{"compound": "RbLi2Sb", "space_group": "No. 166", "method": "HSE06 hybrid DFT", "formation energy [eV atom⁻¹]": -0.64}
{"compound": "Ti2Al", "space_group": "No. 194", "method": "HSE06 hybrid DFT", "remark": "doubtful: it includes the strain energy of another functional's geometry", "formation energy [eV atom⁻¹]": -0.35}
{"compound": "CaAg2Se2", "space_group": "No. 164", "method": "r2SCAN meta-GGA", "formation energy [eV atom⁻¹]": -1.00}
{"compound": "L21 TaFe2Ga", "method": "DFT (PBEsol)", "formation energy [eV atom⁻¹]": -0.38}
{"compound": "LiF2H", "space_group": "No. 194", "method": "PET-MAD-S 1.6 (machine-learned potential)", "formation energy [eV atom⁻¹]": -2.46, "measured": "LiF2H (R-3m): formation enthalpy -938.05 kJ/mol, or -2.4306 eV/atom"}
{"compound": "Au2CdSnTe4", "space_group": "No. 121", "method": "DFT (PBEsol)", "formation energy [eV atom⁻¹]": -0.11}
{"compound": "CdZnPb2As4", "space_group": "No. 82", "method": "DFT (PBEsol)", "formation energy [eV atom⁻¹]": 0.05}
{"compound": "Cu10AgAu", "space_group": "No. 12", "method": "r2SCAN+SOC", "formation energy [eV atom⁻¹]": 0.02}